DFT results

r2SCAN predicts that an O atom (bonded to 1 In, 1 Ga and 2 Zn; 3.76 Å from the defect) at interstitial H (charge +1; as a hydroxyl; nearest metals Ga at 2.5 Å, Ga at 2.6 Å, Zn at 2.6 Å, In at 2.7 Å and Ga at 2.9 Å) in low-density non-crystalline InGaZnO4 (mass density 5.24 g/cm³) (remark: not checked against measurements; a learned potential made the glass; without the cell's charged background, about 0.2 eV higher per unit of positive charge; with the core hole its sign may differ) has an initial-state chemical shift of the O 1s binding energy from its mean in the defect-free film of -0.16 eV and an initial-state O 1s core-level binding energy shift relative to the same atom in the defect-free structure of 0.10 eV.